{"compound": "Na₂LaNdO₄", "space_group": "I-4m2", "method": "GGA-PBEsol", "lattice parameter along the a axis [Å]": 4.729, "length of lattice vector c [Å]": 11.06, "crystal density [g/cc]": 5.280, "average distance from each atom to its closest neighbor [Å]": 2.379}